When gas-phase GaHFCl fragmenting into GaFCl and atomic hydrogen is calculated with ωB97M-V//ωB97X-D3(BJ) (remark: not checked against measurements), the bond cleavage energy at 0 K is 3.32 eV.

We ran scalar-relativistic r2SCAN on an isolated pair of neutral C and Te atoms (lowest electronic state found) and found that its gap from the lowest to the next electron configuration found with the atoms 0.4 Å apart is 0.59 eV, its gap from the lowest to the next electron configuration found with the atoms 0.6 Å apart is 0.39 eV, its gap from the lowest to the next electron configuration found with the atoms 0.7 Å apart is 0.89 eV, its gap from the lowest to the next electron configuration found with the atoms 0.8 Å apart is 0.87 eV, its gap from the lowest to the next electron configuration found with the atoms 0.9 Å apart is 0.07 eV and its gap from the lowest to the next electron configuration found with the atoms 1 Å apart is 0.19 eV.

When the reaction O-H* + Mo(MeCp)(CO)2(NO) → O-Mo(CO)2(NO)* + MeCpH (Mo(MeCp)(CO)2(NO) = dicarbonyl(methylcyclopentadienyl)(nitrosyl)molybdenum) at a full inhibitor layer of (dimethylamino)trimethylsilane (bound by SiMe3(NMe2) + H* → SiC3H9* + C2H7N; 2.7 per nm²), less one molecule per cell, on amorphous Al2O3 surface with an OH density of 7.2 nm⁻² (supercell area 1.11 nm², p_gas = 10 Pa) is calculated with transition-state theory on HSE06-D3(BJ)//r2SCAN+rVV10 (remark: not checked against measurements; an unconfirmed saddle; one patch of a glass that a learned potential made; the slab has a lower form; with estimated vibrations), the log10(k/s⁻¹) from the adsorbed state at 250 °C is -2.0.

We ran ωB97M-V//ωB97X-D3(BJ) on the gas-phase dissociative electron attachment e⁻ + IrCp(CO)(py) → Ir(CO)(py) + Cp⁻ (py: pyridine) (remark: not checked against measurements) and found that its thermochemical reaction threshold ΔE(0 K) is 1.29 eV.

When SiH4 on Si-precovered Mo(110) (10.7 Si/nm²) (A = 1.12 nm²) is calculated with rev-vdW-DF2, the length of the Si–H bond in the adsorbed state is 1.49 Å.

When the second transition state (TS2) in the mechanism by which H3PO4 cleaves the Y–O bond of Y(OH)2(H2O)-OY(OH)2(H2O) (a cluster representing Y2O3) in water (3 further explicit waters, etchant at 1 mol/L, a path on which the metal first binds the new group; at this point: H transfer) is calculated with B3LYP-D4/C-PCM, the r(Y–O_leaving) is 2.258 Å and the imaginary frequency magnitude is 802 1/cm.

We ran DD-PBE0 on HSE06 geometries on a complex of a Ga dopant on a Zn site and a vacancy on the Zn sublattice (Ga(Zn)–V(Zn)) in B4 ZnO (charge 0, spin 1/2, about C1 symmetry, nucleus: Zn with 4 O at 1.94 to 2.00 Å, 2.0 Å from the atom with the most spin) and found that its ⁶⁷Zn electric quadrupole coupling e²qQ/h is 16.3 MHz and its local spin population from Voronoi analysis is 0.006 electrons.

When a surface As atom (bonded to 3 Ga; level with the surface's top heavy atom; one of 6 alike) of bare GaAs(110) is calculated with r2SCAN ΔSCF on r2SCAN+rVV10 geometries, the As 3d5/2 binding energy shift relative to the substrate peak is -0.21 eV, the ΔBE_initial(As 3d5/2) vs. substrate peak is -0.33 eV and the final-state term of ΔEB(As 3d5/2) relative to the substrate peak is 0.12 eV.